Computed values

crystal & space group & theory & result \\
\hline
La$_{3}$Co$_{2}$Zn$_{2}$ & C2/m, no. 12 & PET-OMat-S (machine-learned potential) & frequency of the lowest Γ-point optical mode (negative values denote imaginary frequencies) 46.31 cm^-1 \\
PtZn$_{8}$ & I4/mmm, no. 139 & PBEsol & frequency of the lowest Γ-point optical mode (negative values denote imaginary frequencies) 87.11 cm^-1 \\
MoSnS$_{2}$Se$_{2}$ & C2/m, no. 12 & rVV10 & frequency of the lowest Γ-point optical mode (negative values denote imaginary frequencies) -86.43 cm^-1 \\
CdZn$_{3}$S$_{2}$Te$_{2}$ & R3m, no. 160 & PET-MAD-S 1.6 (machine-learned potential) & frequency of the lowest Γ-point optical mode (negative values denote imaginary frequencies) 27.11 cm^-1 \\
HfPd2NiGe2 & P-4m2 & SevenNet-l3i5 (machine-learned potential) & frequency of the lowest Γ-point optical mode (negative values denote imaginary frequencies) 36.79 cm^-1 \\
SrY$_{2}$H$_{8}$ & P4/mmm, no. 123 & PBEsol & frequency of the lowest Γ-point optical mode (negative values denote imaginary frequencies) -1004 cm^-1 \\
Ta$_{3}$Pt$_{4}$Cu & Pmmm, no. 47 & MACE-MPA-0 (machine-learned potential) & frequency of the lowest Γ-point optical mode (negative values denote imaginary frequencies) 72.62 cm^-1 \\
Ti$_{8}$Ir & I4/mmm, no. 139 & PET-OMat-S (machine-learned potential) & frequency of the lowest Γ-point optical mode (negative values denote imaginary frequencies) -95.66 cm^-1 \\
Sc6AsN5 & P31m & PBEsol & frequency of the lowest Γ-point optical mode (negative values denote imaginary frequencies) 133.7 cm^-1; one-third of the trace of the high-frequency dielectric tensor 7.951; directionally averaged long-wavelength refractive index 2.820 \\
Ba$_{2}$LuBiO$_{6}$ & C2/m, no. 12 & PBEsol & frequency of the lowest Γ-point optical mode (negative values denote imaginary frequencies) 47.45 cm^-1 \\
Mn2FeGe3 & Cmmm & LDA & frequency of the lowest Γ-point optical mode (negative values denote imaginary frequencies) 140.0 cm^-1 \\
MgScRhPt & F-43m & PBEsol & frequency of the lowest Γ-point optical mode (negative values denote imaginary frequencies) 135.0 cm^-1 \\
Ba4BiI5 & Immm & PET-OMat-S+D3(BJ) (machine-learned potential) & frequency of the lowest Γ-point optical mode (negative values denote imaginary frequencies) 13.86 cm^-1 \\
Fe$_{3}$In$_{2}$ & R$\bar{3}$m, no. 166 & MACE-MPA-0 (machine-learned potential) & frequency of the lowest Γ-point optical mode (negative values denote imaginary frequencies) 64.60 cm^-1 \\
BeMg$_{4}$Te$_{5}$ & I$\bar{4}$, no. 82 & r2SCAN & frequency of the lowest Γ-point optical mode (negative values denote imaginary frequencies) 65.87 cm^-1 \\
GaAsS4 & I-4, tetragonal & PET-OMat-S (machine-learned potential) & frequency of the lowest Γ-point optical mode (negative values denote imaginary frequencies) 77.34 cm^-1 \\